* Na2BeO2 [Ibam, no. 72]: HSE06 theoretical Eg 5.5 eV
* Ni3B [Pnma, no. 62]: PBE theoretical Eg 0.0 eV [experiment: band gap 0 eV (a metal, no gap)]
* CsNaThF6 [R-3]: r2SCAN theoretical Eg 7.3 eV
* As2Se2S [P1]: HSE06+D3 theoretical Eg 1.1 eV [experiment: As2Se2S (amorphous): optical gap 1.94 eV]
* ZrSnTe [P4/nmm]: HSE06 theoretical Eg 0.0 eV
* LiSc3Al3Si2 [Amm2, no. 38]: PBE theoretical Eg 0.0 eV
* BaAu2Te2 [Pnma, no. 62]: HSE06 theoretical Eg 0.8 eV
* CsTlF3 [R-3, no. 148]: HSE06 theoretical Eg 3.5 eV
* Rb2AuI7 [I4/mmm, no. 139]: r2SCAN+rVV10 theoretical Eg 0.9 eV
* Li3AgC4 [R32]: r2SCAN theoretical Eg 3.1 eV
* TiNiAl [P4122]: r2SCAN theoretical Eg 0.0 eV
* MgCl2 [P-62m, no. 189]: HSE06 theoretical Eg 4.8 eV [experiment: MgCl2 (R-3m): band gap 9.2 eV]